First-principles data

r2SCAN on r2SCAN+rVV10 geometries predicts that a surface W atom (bonded to 10 W, and to Cl of the adsorbate; level with the adsorbate-free surface's top heavy atom) beside intact adsorbed MoO2Cl2 on bare W(110) (coverage 0.88 per nm²) (remark: partly dissociated, with a bond stretched by over 18%; at best metastable, as a reacted form is lower) has a Bader atomic charge q(W) in the electronic ground state of 0.11 e and a Bader charge of W with the core hole (hole charge included) of -0.46 e.